formula & method & remark & result \\
\hline
hexagonal zinc sulfide (10-10) [4H polytype] on a tin disulfide (0001) substrate & r²SCAN+rVV10 with HSE06 band edges & - & ΔEv (film relative to the substrate) 0.980 eV; ΔEc (film relative to the substrate) 2.14 eV \\
silicon(111)/boron phosphide (111)B interface, lattice match 2 & r²SCAN+rVV10 & - & work of interfacial separation 2.45 J/m2; shortest interatomic distance across the interface 1.98 Å; interfacial dipole energy -0.0860 eV \\
Pm-3m KTaO3(110) on Fm-3m SrF2(110) & r²SCAN+rVV10 with HSE06 band edges & - & ΔEv (film relative to the substrate) 2.32 eV; ΔEc (film relative to the substrate) -3.32 eV \\
beryllium aluminate (100) contacted by Nb2AlC(0001) & r²SCAN+rVV10 with HSE06 band edges & this method failed a lab check: a barrier's change between two metals on one substrate & electron barrier height 4.40 eV; hole barrier height 4.01 eV \\
ditungsten carbide (010)/gold(111) interface & r²SCAN+rVV10 & - & shortest interatomic distance across the interface 2.25 Å \\
Cu(111) on Y2SiO5(001) (X2 oxyorthosilicate structure) & r²SCAN+rVV10 & - & interface distance d_int 2.15 Å \\
Fddd SrN6(001) on Pm-3m BaSnO3(100), fit 2 & r²SCAN+rVV10 with HSE06 band edges & - & ΔEv (film relative to the substrate) 1.38 eV; ΔEc (film relative to the substrate) 3.71 eV \\
yttrium scandate/strontium zirconate heterojunction, pseudomorphic on BiScO3(001) & a dielectric-dependent hybrid+SOC & - & ΔEv (first layer relative to the second layer) 0.637 eV; calculated bandgap of the first layer 6.38 eV; calculated bandgap of the second layer 5.88 eV \\